Computed values

With r2SCAN, we obtain for ZrVGe [#129] an energy of formation of -0.8 eV/atom.
Calculations on RbMgSb [#194] with r2SCAN yield an energy of formation of -0.6 eV/atom.
With r²SCAN+rVV10, we obtain for the (110) face of Cs6HfTeF8 [#225] (remark: about 1.5 eV more on a face of like energy; the crystal distorts in a learned potential) a semilocal ionisation energy of 2.00 eV and a semilocal electron affinity of -0.39 eV.
Calculations on Y7Cu16BeO32 [P1] with HSE06 yield a density of 5.94 g/cm³.
With HSE06, we obtain for KZnP [P63/mmc] a theoretical band gap of 1.8 eV.
With r2SCAN, we obtain for the (112) face of sodium molybdate [#62] a surface energy of 0.4 J/m2.
Calculations on MgMnTeO6 [#149] with r²SCAN+U yield a volume of 11 Å³/atom.
With r²SCANh, we obtain for AlTaN2 [#194] a net moment of 0.0 μB/atom.